Calculated properties

Task: estimate the GGA-PBEsol result for a neutral Zr vacancy (next to 6 Mg and 6 Zr) in Mg4Zr5 (I4/mmm) (27-atom cell) (remark: doubtful: the average over energy may be far from the value at the Fermi level itself, and can even change the other way).
Answer: DOS near EF (about ±0.4 eV) 1.011 states/eV per atom

Q: What does r2SCAN+SOC give for Pb_Sb in RuSb3Zr5 (P63/mcm, hexagonal) (1 of 12 replaced)?
A: The DOS near EF (about ±0.4 eV) is 0.657 states/eV per atom.

Task: estimate the HISS result for V_Pd× in In3Pd2Sc3 (P-62m, hexagonal) (cell size N_atoms = 24).
Answer: DOS near EF (about ±0.4 eV) 0.480 states/eV per atom

Task: estimate the r2SCAN meta-GGA result for I_Se (site 1 of 2) in Ir4LaSe8 (R-3m, rhombohedral) (1 of 16 replaced).
Answer: DOS near EF (about ±0.4 eV) 0.279 states/eV per atom

Task: estimate the HSEsol result for CHf4N3 (P4/mmm, tetragonal).
Answer: DOS near EF (about ±0.4 eV) 0.227 states/eV per atom

Task: estimate the r2SCAN meta-GGA result for Au_Mo in beta-molybdenum monoboride (Cmcm, orthorhombic) (with 7.14% gold).
Answer: DOS near EF (about ±0.4 eV) 0.408 states/eV per atom

Q: What does rev-vdW-DF2 give for S_As in Al2AsP (P-6m2, hexagonal) (1 of 9 replaced) (remark: doubtful)?
A: The DOS near EF (about ±0.4 eV) is 0.136 states/eV per atom.

Task: estimate the r2SCAN meta-GGA result for Br substituting for O in rutile VO2 (P42/mnm) (1 in 16).
Answer: DOS near EF (about ±0.4 eV) 0.213 states/eV per atom, electron spin polarization in an energy window around EF 98.43 %, net μ_spin per cell 9 μ_B and largest single-site spin moment (m_max) 1.107 μ_B

Q: What does HSE06 hybrid DFT give for As_P (5-fold site) in CuIr4La2P3 (P-4m2, tetragonal) (1 of 9 replaced)?
A: The DOS near EF (about ±0.4 eV) is 0.249 states/eV per atom.

Q: What does HISS give for V_Pd× (12-fold site) in Pd6Sn2Te (P-62m, hexagonal) (cell size N_atoms = 27)?
A: The DOS near EF (about ±0.4 eV) is 0.305 states/eV per atom.

Q: What does HSE06 hybrid DFT give for SrMg2AuGa (I4mm)?
A: The DOS near EF (about ±0.4 eV) is 0.509 states/eV per atom.

Q: What does r2SCAN meta-GGA give for CrRu2 (Pnma, orthorhombic)?
A: The DOS near EF (about ±0.4 eV) is 0.827 states/eV per atom.

Q: What does revTPSS give for Ge2La2Sn (P4/mbm, tetragonal)?
A: The DOS near EF (about ±0.4 eV) is 0.459 states/eV per atom.

Task: estimate the WC result for Al6Co2Pt2RhRu (I4mm, tetragonal).
Answer: DOS near EF (about ±0.4 eV) 0.363 states/eV per atom, electron spin polarization in an energy window around EF 4.43 % and largest single-site spin moment (m_max) 0.387 μ_B

Task: estimate the SCAN+rVV10 result for Se_P (next to 4 In) in AlIn2N2P (Pm, monoclinic) (1 of 4 replaced).
Answer: DOS near EF (about ±0.4 eV) 0.140 states/eV per atom

Task: estimate the LAK result for Ti_Pt in BPt2 (P63/mmc, hexagonal) (1 of 16 replaced).
Answer: DOS near EF (about ±0.4 eV) 0.456 states/eV per atom